{"formula": "Mg2PbSnS4", "sg": "P2/m", "xc": "DFT-PBEsol", "formation energy [eV atom⁻¹]": -0.93}
{"formula": "Y3Pd2Cd", "sg": "P4/mmm", "xc": "SG4", "formation energy [eV atom⁻¹]": -0.67}
{"formula": "CaNi2AlIn", "sg": "I-4m2", "xc": "DFT-HSE06", "remark": "doubtful: it includes the strain energy of another functional's geometry", "formation energy [eV atom⁻¹]": -0.28}
{"formula": "Ba3Sr2CaO6", "sg": "C2", "xc": "rMS-RPBEl", "remark": "doubtful: it includes the strain energy of another functional's geometry", "formation energy [eV atom⁻¹]": -2.49}
{"formula": "Mo3S2Se4", "sg": "Cm", "xc": "PET-OMat-S+D3(BJ) (machine-learned potential)", "formation energy [eV atom⁻¹]": -0.79}
{"formula": "Rh3CoCu6Al2", "sg": "Cm", "xc": "DFT-PBEsol", "formation energy [eV atom⁻¹]": -0.21}
{"formula": "Pd2Se3", "sg": "R-3m", "xc": "DFT-HSE06", "remark": "doubtful: it includes the strain energy of another functional's geometry", "formation energy [eV atom⁻¹]": -0.25}
{"formula": "PdS5", "sg": "C2/m", "xc": "TM", "formation energy [eV atom⁻¹]": -0.03}
{"formula": "Sr3Lu2O5Te", "sg": "P4/mmm", "xc": "SCAN", "remark": "doubtful: it includes the strain energy of another functional's geometry", "formation energy [eV atom⁻¹]": -3.18}
{"formula": "Na2YSbTe4", "sg": "P2/m", "xc": "r2SCAN-L", "formation energy [eV atom⁻¹]": -1.02}
{"formula": "CaCoPt2Ga4", "sg": "R-3m", "xc": "DFT-r2SCAN", "remark": "doubtful: it includes the strain energy of another functional's geometry", "formation energy [eV atom⁻¹]": -0.59}
{"formula": "Zn4As3P5", "sg": "P1", "xc": "DFT (LDA)", "remark": "doubtful: it includes the strain energy of another functional's geometry", "formation energy [eV atom⁻¹]": -0.07}